DFT results

DFT (LDA) run on (101) Ag9Cu surface (P4/m, no. 83), 10.1-Å-thick slab (remark: doubtful: it includes the strain energy of another functional's geometry) finished: surface formation energy = 1.6 J m-2